Formula; Symmetry; Method; Average volume per atom [Å³ per atom]
Ho6PuO12; R-3; DFT (r2SCAN); 14